According to PBE0@PBE, a free-standing 2D crystal of Sr$_{3}$SO$_{6}$ has a theoretical smallest direct gap of 4.812 eV.

At the PBEsol level, RbNaH$_{2}$O$_{2}$ (Pm) shows a shortest distance from Rb to its first shell of neighbours of 2.819 Å and a longest distance from Rb to its first shell of neighbours of 3.418 Å.

At the PBEsol level, BaPb$_{3}$Al$_{2}$Nb$_{2}$O$_{12}$ (I4mm) (remark: without LO-TO splitting) shows a highest zone-center phonon of 886 cm-1.

According to PBEsol, PdPt$_{5}$Ge$_{3}$ (Amm2) (+3.6% shear strain between [100] and [001]) has a mean distance to the nearest neighbour of 2.496 Å, a shortest distance from Ge to its first shell of neighbours of 2.446 Å and a longest distance from Ge to its first shell of neighbours of 2.839 Å.

At the LDA level, Ge3Si5C4 (Pm) shows a density of states within about 0.4 eV of the Fermi level of 0.171 states/eV per atom.

According to LDA, CsNaCl2 (R-3m) ((0001) plane strained biaxially by +3%) has a volume of 29 Å³/atom.

According to rigid-ion Morse (force field), MgZnO$_{2}$ (R-3m) has a shear modulus (Hill average) of 106.7 GPa, a Young's modulus (Hill average) of 267.1 GPa and an energy relative to the R3m structure of -117.8 meV/atom.

At the PBEsol level, Ga5P2As2Sb (I-4m2) shows a lattice constant a of 4.008 Å, a lattice constant c of 28.23 Å, a density of 4.996 g/cm³, a mean distance to the nearest neighbour of 2.434 Å, a shortest distance from As to its first shell of neighbours of 2.449 Å and a longest distance from As to its first shell of neighbours of 2.452 Å.

At the PBE level, ScCo2 (Fd-3m) shows a density of states within about 0.2 eV of the Fermi level of 1.120 states/eV per atom, a spin polarisation near the Fermi level of -50.10 % and a largest spin moment on one atom of 1.126 μB.

According to PBEsol, CuBiO$_{2}$ (Immm) (-0.75% biaxial strain in the (010) plane) has an electron effective mass of 0.36 m_e.

According to PBEsol, TlLi$_{3}$H$_{8}$N$_{4}$ (I-4) has a theoretical band gap of 1.7 eV.

At the r²SCAN level, La$_{3}$Si$_{2}$N$_{3}$O$_{4}$ (I-4m2) shows a hole mass (harmonic mean over directions) of 1.061 m_e.